First-principles data

crystal	system	method	remark	result
InAlP₂ in the P-4m2 structure with 6.25% substitution of In by C (6.8×10²⁰ cm⁻³)	ordered alloy, periodic neutral dopants, undoped r2SCAN lattice parameters, site sym. m, w/o SOC	r²SCAN	not checked against measurements; another form is close in energy, and other methods may prefer it	shift on doping of the lowest level into which the conduction band edge splits (minority spin) -0.497 eV; spectral weight of the lowest level into which the conduction band edge splits (minority spin) 11 %; shift on doping of the second-lowest level into which the conduction band edge splits (minority spin) 0.049 eV; spectral weight of the second-lowest level into which the conduction band edge splits (minority spin) 52 %; shift on doping of the third-lowest level into which the conduction band edge splits (minority spin) 0.220 eV; spectral weight of the third-lowest level into which the conduction band edge splits (minority spin) 17 %
2H-WSe2 (P63/mmc) with Br on 2.08% of the Se sites (6.7×10²⁰ cm⁻³)	bulk layered crystal, periodic array of neutral dopants, at the undoped r2SCAN+rVV10 lattice, no spin-orbit coupling	TASK on r²SCAN+rVV10 geometries	not checked against measurements	shift on doping of the lowest level into which the conduction band edge splits (majority spin) -0.204 eV; spectral weight of the lowest level into which the conduction band edge splits (majority spin) 30 %; shift on doping of the second-lowest level into which the conduction band edge splits (majority spin) -0.042 eV; spectral weight of the second-lowest level into which the conduction band edge splits (majority spin) 49 %; shift on doping of the third-lowest level into which the conduction band edge splits (majority spin) 0.040 eV; spectral weight of the third-lowest level into which the conduction band edge splits (majority spin) 16 %
rhombohedral InGaZnO₄ (R3m) with Tl substituting for 25% of the Zn (3.1×10²¹ dopants per cm³)	non-SOC calculation, crystal with distinct Ga and Zn layers, ordered array of charge-neutral dopants, undoped lattice constants from r2SCAN	r²SCAN	not checked against measurements; its carriers are neither clearly free nor bound	shift on doping of the lowest level into which the conduction band edge splits -0.596 eV; spectral weight of the lowest level into which the conduction band edge splits 85 %; shift on doping of the second-lowest level into which the conduction band edge splits 1.897 eV; spectral weight of the second-lowest level into which the conduction band edge splits 13 %
AlSb (F-43m) with O on 3.12% of the Sb sites (5.4×10²⁰ cm⁻³)	periodic array of neutral dopants, at the undoped r2SCAN+rVV10 lattice, site symmetry 3m, no spin-orbit coupling	HSE06 on r²SCAN geometries	not checked against measurements	shift on doping of the lowest level into which the conduction band edge splits (majority spin) 0.006 eV; spectral weight of the lowest level into which the conduction band edge splits (majority spin) 81 %; shift on doping of the second-lowest level into which the conduction band edge splits (majority spin) 0.282 eV; spectral weight of the second-lowest level into which the conduction band edge splits (majority spin) 9 %